Li2GeSe2S (space group Cmc21), (100) surface, against: water
functional: HSE06, as a correction to r2SCAN+rVV10
E_vac − E_VBM (HSE06): 6.17 eV
HSE06 electron affinity: 3.38 eV

orthorhombic GaVI2Cl (010) surface (space group Cmcm), against: Si
functional: HSE06, as a correction to r2SCAN+rVV10
E_vac − E_VBM (HSE06): 5.11 eV
HSE06 electron affinity: 2.37 eV

Zn2SiO4 (space group R-3), (21-31) surface
functional: HSE06, as a correction to r2SCAN+rVV10
remark: about 0.6 eV more on a face of like energy
E_vac − E_VBM (HSE06): 8.18 eV
HSE06 electron affinity of the most stable surface: 3.30 eV

orthorhombic ScHfTaO6 (010) surface (space group Pbcn), against: SiC
functional: HSE06, as a correction to r2SCAN
remark: from the mean of two faces 0.5 eV apart; about 0.9 eV more on a face of like energy
E_vac − E_VBM (HSE06): 8.02 eV
HSE06 electron affinity: 2.32 eV

trigonal NiReAsO7 (0001) surface (space group P-3)
functional: HSE06, as a correction to r2SCAN+U+rVV10
E_vac − E_VBM (HSE06): 9.93 eV
HSE06 electron affinity of the most stable surface: 5.33 eV

Tl2TeCl6 (space group Fm-3m), (111) surface
functional: HSE06, with the vacuum from r2SCAN+rVV10
E_vac − E_VBM (HSE06): 6.90 eV
HSE06 electron affinity of the most stable surface: 3.80 eV

orthorhombic Rb2LiAlAs2 (010) surface (space group Ibam)
functional: HSE06, as a correction to r2SCAN+rVV10
E_vac − E_VBM (HSE06): 1.87 eV
HSE06 electron affinity of the most stable surface: -0.26 eV

monoclinic Ge4Se7F2 (001) surface (space group C2)
functional: HSE06, as a correction to r2SCAN+rVV10
E_vac − E_VBM (HSE06): 7.82 eV
HSE06 electron affinity: 5.78 eV

monoclinic Ca3Mn2(CN2)5 (51-1) surface (space group C2/m), against: CdTe
functional: HSE06, as a correction to r2SCAN+rVV10
E_vac − E_VBM (HSE06): 4.87 eV
HSE06 electron affinity: 0.73 eV

hexagonal HfCl2 (0001) surface (space group P6_3/mmc)
functional: HSE06, as a correction to r2SCAN+rVV10
E_vac − E_VBM (HSE06): 3.93 eV
HSE06 electron affinity of the most stable surface: 2.61 eV

hexagonal Ga3W2S7 (0001) surface (space group P-6), against: water
functional: HSE06, as a correction to r2SCAN+rVV10
E_vac − E_VBM (HSE06): 5.70 eV
HSE06 electron affinity: 3.71 eV

InO(OH) (space group Pmn21), (100) surface
functional: HSE06, as a correction to r2SCAN+rVV10
E_vac − E_VBM (HSE06): 7.25 eV
HSE06 electron affinity: 3.54 eV

triclinic ordered Ga0.5Al0.5AsO4 (01-1) surface (space group P-1)
functional: HSE06, as a correction to r2SCAN+rVV10
E_vac − E_VBM (HSE06): 9.07 eV

cristobalite-type BAsO4 (100) surface
functional: HSE06, with the vacuum from r2SCAN+rVV10
E_vac − E_VBM (HSE06): 11.30 eV
HSE06 electron affinity of the most stable surface: 4.42 eV

monoclinic V2O3(SO4)2 (001) surface (space group C2)
functional: HSE06, as a correction to r2SCAN+rVV10
E_vac − E_VBM (HSE06): 10.56 eV
HSE06 electron affinity of the most stable surface: 8.02 eV

Zn2Ni(BF4)2F6 (space group R-3), (0001) surface
functional: HSE06, as a correction to r2SCAN+rVV10
E_vac − E_VBM (HSE06): 12.38 eV
HSE06 electron affinity: 9.02 eV

orthorhombic Ni4(Se2O7)(SeO4)3 (100) surface (space group Amm2)
functional: HSE06, as a correction to r2SCAN+U+rVV10
remark: a learned potential puts a cut that couldn't be used 0.12 J/m² lower
E_vac − E_VBM (HSE06): 8.55 eV
HSE06 electron affinity of the most stable surface: 4.34 eV

triclinic Mg2Hf5O12 (111) surface (space group P-1), against: GaAs
functional: HSE06, as a correction to r2SCAN
E_vac − E_VBM (HSE06): 7.99 eV
HSE06 electron affinity: 1.66 eV

rhombohedral MoB6O12 (0001) surface (space group R-3)
functional: HSE06, as a correction to r2SCAN+rVV10
E_vac − E_VBM (HSE06): 9.03 eV
HSE06 electron affinity of the most stable surface: 4.85 eV

orthorhombic K7AsS2 (001) surface (space group Pnma)
functional: HSE06, as a correction to r2SCAN+rVV10
remark: from the mean of two faces 0.4 eV apart; about 0.5 eV less on a face of like energy
E_vac − E_VBM (HSE06): 2.60 eV
HSE06 electron affinity of the most stable surface: 1.09 eV

tetragonal NaSr5Ca2MnMo7O32 (001) surface (space group P-4)
functional: HSE06, as a correction to r2SCAN+rVV10
E_vac − E_VBM (HSE06): 8.14 eV
HSE06 electron affinity of the most stable surface: 5.79 eV

monoclinic NaSrCu2ScTiS6 (10-1) surface (space group P2_1), against: TiO2
functional: HSE06, as a correction to r2SCAN
E_vac − E_VBM (HSE06): 4.85 eV
HSE06 electron affinity: 3.71 eV

monoclinic YSnF7 (001) surface (space group P2_1), against: Si
functional: HSE06, as a correction to r2SCAN+rVV10
E_vac − E_VBM (HSE06): 12.12 eV
HSE06 electron affinity: 4.62 eV

tetragonal CsAl3Sb2Te2 (001) surface (space group I-4m2)
functional: HSE06, as a correction to r2SCAN+rVV10
E_vac − E_VBM (HSE06): 1.94 eV
HSE06 electron affinity: 0.12 eV